[r2SCAN on r2SCAN+rVV10 geometries] (2×2)-O/Ru(0001) (0.25 ML, hcp hollow), surface Ru atom (bonded to 9 Ru, and to Br and Hf of the adsorbate; 1.2 Å below the adsorbate-free surface's top heavy atom; one of 2 alike) beside intact adsorbed HfBr4, surface coverage 0.99 nm⁻² (remark: partly dissociated, with a bond stretched by over 18%; a bond of the surface opens): net Bader charge of the ruthenium atom in the ground state = -0.03 e, Ru Bader charge (core-hole state, incl. hole charge) = -0.30 e
[HSE06 hybrid DFT] O interstitial in amorphous InGaZnO4 (cooling rate 3 K/ps), at a site where it rests at charge 0 as a peroxide ion, with O bonded to Ga at 1.98 Å, In at 2.39 Å, In at 2.48 Å, and O bonded to Zn at 2.09 Å, Zn at 2.12 Å, Ga at 2.13 Å, Fermi level at the conduction band minimum, against ½O2 (remark: a learned potential made the glass; not checked against measurements, and a related check on crystals missed; a single hole may be bound too weakly; one site in one model): defect formation energy E^f[X^q] for q = -1 = 0.60 eV
[r2SCAN+rVV10] α-cristobalite SiO2(101) with single silanols (one OH per surface Si) at 4.9 per nm², reaction O-BCl2* + NH3 → O-BCl(NH2)* + HCl (co-reactant's ligand exchange; following O-H* + BCl3 → O-BCl2* + HCl; the grafted B is bonded to one O of the surface), 1.63 nm² surface cell: q_B(reacting B, TS) = 2.31 e, q_B(reacting Cl, TS) = -0.74 e, q_B(reacting N, TS) = -1.41 e, q_B(reacting H, TS) = 0.51 e
[harmonic transition-state theory on optB88-vdW//rev-vdW-DF2] reaction tmm* → CH2C(CH)CH2* + H* on Mo(111), tmm: trimethylenemethane (remark: the same calculation in rev-vdW-DF2 missed its lab check on barriers): log10 of the forward rate constant in s⁻¹ at 200 °C = 4.1, log10 of the forward rate constant in s⁻¹ at 300 °C = 5.7, log10 of the forward rate constant in s⁻¹ at 400 °C = 6.7, log10 of the backward rate constant in site⁻¹ s⁻¹ at 300 °C and unit coverages = 5.5